DFT results

According to DFT (r2SCAN), P on N's site next to interstitial F in wurtzite GaN (P63mc) (net spin 1 μB at charge 0 and 0 μB at charge -1) (remark: one charge is never the lowest (negative U); from an extrapolated curve; such values missed their lab check) has a relaxation energy (charge 0, from the geometry of charge -1) of 0.52 eV and a Huang Rhys factor (charge 0, from the geometry of charge -1) of 14.
According to DFT (r2SCAN), Re substituting for Ti in tetragonal STO (I4/mcm) (overall spin moment 1 μB when the defect charge is +2, 2 μB when it is +1) (remark: depends on the cell's size; may include a distortion of the host itself; such values missed their lab check) has a relaxation energy (charge +2, from the geometry of charge +1) of 0.74 eV, a Huang Rhys factor (charge +2, from the geometry of charge +1) of 13, an effective phonon energy (charge +2, along the +2/+1 configuration coordinate) of 46 meV, a relaxation energy (charge +1, from the geometry of charge +2) of 0.68 eV, a Huang Rhys factor (charge +1, from the geometry of charge +2) of 12 and an effective phonon energy (charge +1, along the +2/+1 configuration coordinate) of 44 meV.
At the DFT (r2SCAN) level, the As–B complex (As(Si)–B(C)) in 4H-silicon carbide (on the quasi-cubic site of C and the quasi-cubic site of Si, net spin 1 μB at charge +1 and 0 μB at charge 0) (remark: one charge would lose its carrier to a band; such values missed their lab check) shows a relaxation energy (charge +1, from the geometry of charge 0) of 0.13 eV, a Huang Rhys factor (charge +1, from the geometry of charge 0) of 1.6, an effective phonon energy (charge +1, along the +1/0 configuration coordinate) of 44 meV, a relaxation energy (charge 0, from the geometry of charge +1) of 0.19 eV, a Huang Rhys factor (charge 0, from the geometry of charge +1) of 2.3 and an effective phonon energy (charge 0, along the +1/0 configuration coordinate) of 66 meV.
According to DD-r2SCAN, Mg substituting for Sc in C-type scandia (6-fold O-coordinated Sc site, mean distance 2.12 Å, total magnetic moment 1 μB for q = 0 and 0 μB for q = -1, metastable configuration for q = -1) (remark: the same atoms are lower as another defect; from an extrapolated curve; such values missed their lab check) has a relaxation energy (charge 0, from the geometry of charge -1) of 1.24 eV and a Huang Rhys factor (charge 0, from the geometry of charge -1) of 26.
At the DFT (r2SCAN) level, B on Ga's site next to a vacancy of As in zinc-blende GaAs (F-43m) (net spin 0 μB at charge +3 and 1 μB at charge +2) (remark: one charge is never the lowest (negative U); such values missed their lab check) shows a relaxation energy (charge +3, from the geometry of charge +2) of 0.43 eV, a Huang Rhys factor (charge +3, from the geometry of charge +2) of 35, an effective phonon energy (charge +3, along the +3/+2 configuration coordinate) of 12 meV, a relaxation energy (charge +2, from the geometry of charge +3) of 0.20 eV, a Huang Rhys factor (charge +2, from the geometry of charge +3) of 19 and an effective phonon energy (charge +2, along the +3/+2 configuration coordinate) of 10 meV.
According to hybrid DFT (HSE06), Al substituting for B in hexagonal boron nitride (overall spin moment 1 μB when the defect charge is -1, 0 μB when it is -2) (remark: one charge is never the lowest (negative U); such values missed their lab check) has a relaxation energy (charge -1, from the geometry of charge -2) of 1.08 eV, a Huang Rhys factor (charge -1, from the geometry of charge -2) of 24, an effective phonon energy (charge -1, along the -1/-2 configuration coordinate) of 41 meV, a relaxation energy (charge -2, from the geometry of charge -1) of 1.00 eV, a Huang Rhys factor (charge -2, from the geometry of charge -1) of 20 and an effective phonon energy (charge -2, along the -1/-2 configuration coordinate) of 47 meV.
According to DFT (r2SCAN), interstitial Ta in α-Al2O3 (R-3c) (net spin 1 μB at charge 0 and 2 μB at charge -1, in a metastable form at charge 0) (remark: one charge is never the lowest (negative U); the spin is unsure; from an extrapolated curve; such values missed their lab check) has a relaxation energy (charge -1, from the geometry of charge 0) of 2.30 eV.
At the hybrid DFT (HSE06) level, C on O's site next to a vacancy of O in monoclinic HfO2 (P21/c) (on the O site with 4 Hf neighbours at a mean 2.20 Å and the O site with 3 Hf neighbours at a mean 2.08 Å, net spin 0 μB at charge +2 and 1 μB at charge +1, in a metastable form at charge +1) (remark: it has rearranged away from the named sites; one charge is never the lowest (negative U); such values missed their lab check) shows a relaxation energy (charge +2, from the geometry of charge +1) of 1.38 eV and a relaxation energy (charge +1, from the geometry of charge +2) of 1.13 eV.